First-principles data

Within DD-PBE0 on HSE06 geometries, the Sc$_\text{Hf}$ defect in HfO$_2$ (No. 29) (charge +1, spin 1, about C1 symmetry) (remark: a lower, rearranged state exists; the electron may be partly the host's own) is found to have a net spin on all the Hf atoms of -0.06 electrons, a net spin on all the O atoms of 2.07 electrons and a net spin on all the Sc atoms of -0.02 electrons.